DFT results

Formula & Space group & Case & Method & Remark & Result \\
\hline
Hf2Si & I4/mcm & 0.2 at.% excess Si & RPBE + transition-state theory with r²SCAN vibrations & the same calculation in r2SCAN missed its lab check on diffusion in compounds; a lower path may exist & Arrhenius activation energy at 300 °C of the net-transport (not tracer) diffusivity of Hf (along c) 3.88 eV; log10 of the net-transport (not tracer) diffusivity of Hf in cm²/s at 100 °C (along c) -56.5; log10 of the net-transport (not tracer) diffusivity of Hf in cm²/s at 300 °C (along c) -38.3; log10 of the net-transport (not tracer) diffusivity of Hf in cm²/s at 400 °C (along c) -33.2 \\
hafnium disilicide (HfSi$_2$) & Cmcm & stoichiometric crystal & PBEsol + transition-state theory with r²SCAN vibrations & the same calculation in r2SCAN missed its lab check on diffusion in compounds; a lower path may exist & Arrhenius activation energy at 300 °C of the net-transport (not tracer) diffusivity of Hf (along a) 4.24 eV; log10 of the net-transport (not tracer) diffusivity of Hf in cm²/s at 100 °C (along a) -58.1; log10 of the net-transport (not tracer) diffusivity of Hf in cm²/s at 300 °C (along a) -38.1; log10 of the net-transport (not tracer) diffusivity of Hf in cm²/s at 400 °C (along a) -32.6 \\